First-principles data

Formula, Space group, Functional, Elastic Debye temperature [K]
yttrium scandium indium nitride YSc2InN4, No. 119, DFT (PBE), 639.1